Computed values

optB88-vdW predicts that Al2AsSb [R-3m] (remark: doubtful: it includes the strain energy of another functional's geometry) has a heat of formation of -0.11 eV atom⁻¹.
r2SCAN+D3(BJ)-ATM gives an Al-for-Pt substitution (Al_Pt) in intermetallic Ta5VPt2 [P-4m2] (substituted fraction x = 1/8) (remark: doubtful: it includes the strain energy of another functional's geometry) a substitution energy E_sub of 0.80 eV.
DFT-HSE06 predicts that aluminum zirconium tantalum oxide (AlZrTaO6) [P4_2nm] has a heat of formation of -3.17 eV atom⁻¹.
optB88-vdW gives a Ta-for-Zr substitution (TaZr) (14-fold site) in zirconium aluminum nitride (Zr3AlN) [Cmcm] (substituted fraction x = 1/18) a near-Fermi-level density of states (DOS, window half-width ≈ 0.4 eV) of 0.626 states/eV per atom.
HSE03 predicts that a Ga-for-Zn substitution (GaZn) (12-fold site) in intermetallic Sc2Cu2Zn3 [C2/m] (substituted fraction x = 1/12) has a near-Fermi-level density of states (DOS, window half-width ≈ 0.4 eV) of 0.497 states/eV per atom.
DFT-PBEsol gives a Tl-for-Hg substitution (TlHg) in AgHg2BS4 [Pmn2_1] (substituted fraction x = 1/8) a net spin magnetization integrated over the cell of 0.926 μ_B and a maximum local spin moment of 0.153 μ_B.
PET-OMat-S+D3(BJ) (machine-learned potential) predicts that In3GaTeSe3 [Pm] has an atomic volume of 29.5 Å^3/atom.
HSE12s predicts that the (010) face of cadmium mercury zinc telluride (CdHgZn3Te5) [Cm] (t_film = 8.8 Å) (remark: doubtful: it includes the strain energy of another functional's geometry) has a specific surface energy of 0.23 J m⁻².
PBEsol+DMFT predicts that Co3CSn [R-3m] has a largest screened d-shell local moment in the paramagnetic phase of 0.311 μ_B, an instantaneous d-shell moment (maximum over sites) of 1.431 μ_B and a QP mass enhancement of 1.571.
DFT-r2SCAN predicts that a neutral Yb vacancy in Ba2YbReO6 [Fm-3m] (40-atom cell) (remark: doubtful) has a near-Fermi-level density of states (DOS, window half-width ≈ 0.4 eV) of 0.891 states/eV per atom.
r2SCAN+rVV10 predicts that intermetallic Mg3Ru2Ga3 [P-62m] has a near-Fermi-level density of states (DOS, window half-width ≈ 0.4 eV) of 0.455 states/eV per atom.
DFT-r2SCAN gives Ga6Al9As2P10Sb3 [C2] (pair in the middle configuration) a calculated maximum bandgap in the neighbourhood of the Fermi energy of 1.132 eV and a calculated energy of the lowest unoccupied state relative to the highest occupied state of 1.132 eV.